{"compound": "bare monoclinic HfO2(-111)", "system": "surface O atom (bonded to 3 Hf; 2.5 Å below the surface's top heavy atom; one of 3 alike)", "method": "HSE06 ΔSCF on r2SCAN+rVV10 geometries", "remark": "its lab check passed, but had no case like this", "binding energy E_b of the oxygen 1s level with respect to the vacuum level on a scale anchored to one measured peak [eV]": 535.25, "O 1s binding energy shift relative to the substrate peak [eV]": -0.24}
{"compound": "α-cristobalite SiO2(101) with 4.9 single silanols per nm²", "system": "surface O atom (bonded to Si, and to Sn of the adsorbate; 0.1 Å above the adsorbate-free surface's top heavy atom) beside the adsorbed product of the step O-H* + Sn(NMe2)4 → O-Sn(NMe2)3* + HNMe2, coverage 0.61 per nm²", "method": "r2SCAN ΔSCF on r2SCAN+rVV10 geometries", "remark": "its lab check passed, but had no case like this; the product may have lower forms", "E_B(O 1s) (adsorbate-free surface E_vac = 0, calibrated to one experimental line) [eV]": 537.18, "O 1s binding energy shift relative to the substrate peak [eV]": -0.79, "O 1s CLS in the initial-state approximation, relative to the substrate peak [eV]": -0.18, "final-state term of ΔE_B(O 1s) relative to the substrate peak [eV]": -0.61}
{"compound": "clean (0001) face of Al2O3 in the alpha phase", "system": "surface O atom (bonded to 2 Al, and to Si of the adsorbate; 0.4 Å above the adsorbate-free surface's top heavy atom) beside reacted SiMe3F (split into C2H6FSi (on Al and O) and CH3 (on Al)), coverage 0.73 per nm²", "method": "HSE06 ΔSCF on r2SCAN+rVV10 geometries", "remark": "its lab check passed, but had no case like this; other products may be lower", "E_B(O 1s) (adsorbate-free surface E_vac = 0, calibrated to one experimental line) [eV]": 536.79, "O 1s binding energy shift relative to the substrate peak [eV]": 1.56}